DFT results

clean (010) face of orthorhombic NiSi (Pnma, shortest axis b), Br atom (in Br3Si; bonded to Si; one of 2 alike) of reacted SiBr4 (split into Br3Si (on Ni and Si) and Br (on Si)), coverage 0.89 per nm² by r2SCAN+rVV10 (remark: the thin slab distorts; the surface is metastable, as it has a lower form; other products may be lower) -> r(Br-Si) 2.21 Å, height relative to the topmost heavy atom of the surface before adsorption 3.8 Å